Simulation summary

Calculations on an ordered monolayer of the amine C12H27N (R-NH2 → RNH2*, R = dodecyl) on adsorbate-free Co(0001) surface (Γ = 3.81 molecules nm⁻², 1/cell) with optB88-vdW on rev-vdW-DF2 geometries (remark: this kind of calculation missed its lab check; such changes were mostly too negative; noisy by about 0.05 eV) yield a change in work function on coating of -2.58 eV.
With BEEF-vdW on rev-vdW-DF2 geometries, we obtain for an ordered monolayer of the thiol C11H22S (R-SH → RS* + H*, R = undec-10-enyl, H* on a surface anion) on pristine m-HfO₂(-111) (Γ = 4.58 molecules nm⁻², 2/cell) (remark: this kind of calculation missed its lab check; such changes were mostly too negative; protons moved, so the layer isn't quite the equation's product) a change in work function on coating (the step in the vacuum level, with no band bending) of -0.41 eV.
With r²SCAN+rVV10 on rev-vdW-DF2 geometries, we obtain for an ordered monolayer of the carboxylic acid C13H26O2 (R-COOH → RCOO* + ½ H2, R = dodecyl) on clean TiN(100) surface (Γ = 4.48 molecules nm⁻², 2/cell) (remark: this kind of calculation missed its lab check; such changes were mostly too negative) a change in work function on coating of 0.20 eV.
With r²SCAN+rVV10 on rev-vdW-DF2 geometries, we obtain for an ordered monolayer of the alkyne C6H10 (R-C≡CH → RCC* + ½ H2, R = butyl) on adsorbate-free Ru(0001) surface (Γ = 3.97 molecules nm⁻², 1/cell) (remark: this kind of calculation missed its lab check; such changes were mostly too negative) a change in work function on coating of -1.29 eV.
With BEEF-vdW on rev-vdW-DF2 geometries, we obtain for an ordered monolayer of the phosphonic acid C8H19O3P (R-PO(OH)2 → RPO3H* + ½ H2, R = octyl) on adsorbate-free Cu(111) surface (Γ = 3.64 molecules nm⁻², 1/cell) (remark: this kind of calculation missed its lab check; such changes were mostly too negative) a change in work function on coating of -0.83 eV.
With optB88-vdW on rev-vdW-DF2 geometries, we obtain for an ordered monolayer of the thiol C18H38S (R-SH → RS* + H*, R = octadecyl, H* on a surface anion) on clean anatase TiO₂(101) surface (Γ = 5.17 molecules nm⁻², 2/cell) (remark: this kind of calculation missed its lab check; such changes were mostly too negative; not every molecule is bonded to the surface; protons moved, so the layer isn't quite the equation's product) a change in work function on coating (the step in the vacuum level, with no band bending) of -1.42 eV.
Calculations on an ordered monolayer of the phosphonic acid C4H11O3P (R-PO(OH)2 → RPO3H* + H*, R = butyl, H* on a surface anion) on clean Cu₂O(111) surface (Γ = 3.23 molecules nm⁻², 1/cell) with r²SCAN+rVV10 on rev-vdW-DF2 geometries (remark: this kind of calculation missed its lab check; such changes were mostly too negative; a non-stoichiometric surface may be more stable; includes a rearrangement of the surface) yield a change in work function on coating (the step in the vacuum level, with no band bending) of -0.89 eV.
Calculations on an ordered monolayer of the thiol C4H10S (R-SH → RS* + ½ H2, R = butyl) on adsorbate-free Pt(111) surface (Γ = 4.28 molecules nm⁻², 2/cell) with optB88-vdW on rev-vdW-DF2 geometries (remark: this kind of calculation missed its lab check; such changes were mostly too negative; noisy by about 0.05 eV) yield a change in work function on coating of -2.20 eV.
With rev-vdW-DF2, we obtain for an ordered monolayer of the phosphonic acid C4H11O3P (R-PO(OH)2 → RPO3* + H2, R = butyl) on adsorbate-free Mo(110) surface (Γ = 3.58 molecules nm⁻², 1/cell) (remark: this kind of calculation missed its lab check; such changes were mostly too negative) a change in work function on coating of -1.88 eV.
Calculations on an ordered monolayer of the thiol C11H22S (R-SH → RS* + H*, R = undec-10-enyl, H* on a surface anion) on clean (0001) facet of α-phase Al₂O₃ (Γ = 5.11 molecules nm⁻², 1/cell) with r²SCAN+rVV10 on rev-vdW-DF2 geometries (remark: this kind of calculation missed its lab check; such changes were mostly too negative) yield a change in work function on coating (the step in the vacuum level, with no band bending) of 0.99 eV.
With rev-vdW-DF2, we obtain for an ordered monolayer of the thiol C10H5F17S (R-SH → RS* + ½ H2, R = 1H,1H,2H,2H-perfluorodecyl) on adsorbate-free W(110) surface (Γ = 3.54 molecules nm⁻², 1/cell) (remark: this kind of calculation missed its lab check; such changes were mostly too negative) a change in work function on coating of -0.07 eV.
Calculations on an ordered monolayer of the phosphonic acid C12H27O3P (R-PO(OH)2 → RPO3H* + ½ H2, R = dodecyl) on adsorbate-free Rh(111) surface (Γ = 4.6 molecules nm⁻², 2/cell) with r²SCAN+rVV10 on rev-vdW-DF2 geometries (remark: this kind of calculation missed its lab check; such changes were mostly too negative) yield a change in work function on coating of -1.75 eV.
Calculations on an ordered monolayer of the alkene C20H40 (Si-H* + R-CH=CH2 → Si-CH2CH2R*, R = octadecyl) on H/Si(111) (1 ML, on-top sites) (Γ = 3.13 molecules nm⁻², 2/cell) with BEEF-vdW on rev-vdW-DF2 geometries (remark: this kind of calculation missed its lab check; such changes were mostly too negative) yield a change in work function on coating (the step in the vacuum level, with no band bending) of -0.68 eV.
Calculations on an ordered monolayer of the thiol C8H18S (R-SH → RS* + ½ H2, R = octyl) on adsorbate-free Ta(110) surface (Γ = 5.21 molecules nm⁻², 2/cell) with rev-vdW-DF2 (remark: this kind of calculation missed its lab check; such changes were mostly too negative) yield a change in work function on coating of -2.59 eV.
With r²SCAN+rVV10 on rev-vdW-DF2 geometries, we obtain for an ordered monolayer of the alkyne C10H18 (Ge-H* + R-C≡CH → Ge-CH=CHR*, R = octyl) on (2×1)-reconstructed Ge(100) surface with each dimer atom capped by a single H (Γ = 3.13 molecules nm⁻², 1/cell) (remark: this kind of calculation missed its lab check; such changes were mostly too negative) a change in work function on coating (the step in the vacuum level, with no band bending) of -0.78 eV.
With rev-vdW-DF2, we obtain for an ordered monolayer of the silanetriol C4H12O3Si (O-H* + R-Si(OH)3 → O-Si(OH)2R* + H2O, R = butyl) on β-Si3N4(0001) with 6.0 OH and 6.0 NH per nm² (2 molecules per nm², 1 per cell) (remark: this kind of calculation missed its lab check; such changes were mostly too negative; the silanes aren't cross-linked) a change in work function on coating (the step in the vacuum level, with no band bending) of -0.35 eV.
With BEEF-vdW on rev-vdW-DF2 geometries, we obtain for an ordered monolayer of the thiol C18H38S (R-SH → RS* + H*, R = octadecyl, H* on a surface anion) on bare rutile SnO2(110) (4.66 molecules per nm², 2 per cell) (remark: this kind of calculation missed its lab check; sensitive to the slab's thickness; such changes were mostly too negative; the slab's gap closes, so charge may pass between its sides) a change in work function on coating (the step in the vacuum level, with no band bending) of -2.30 eV.
Calculations on an ordered monolayer of the thiol C11H24S (R-SH → RS* + ½ H2, R = undecyl) on bare Ag(111) (4.63 molecules per nm², 1 per cell) with BEEF-vdW on rev-vdW-DF2 geometries (remark: this kind of calculation missed its lab check; without the metal adatoms that real thiolates bind; such changes were mostly too negative) yield a change in work function on coating of -0.40 eV.
With rev-vdW-DF2, we obtain for an ordered monolayer of the silanetriol C11H24O3Si (O-H* + R-Si(OH)3 → O-Si(OH)2R* + H2O, R = undec-10-enyl) on hydroxylated α-quartz SiO₂(0001) (9.7 geminal silanols/nm²) (Γ = 4.87 molecules nm⁻², 1/cell) (remark: this kind of calculation missed its lab check; such changes were mostly too negative; the silanes aren't cross-linked; includes a rearrangement of the surface) a change in work function on coating (the step in the vacuum level, with no band bending) of -1.02 eV.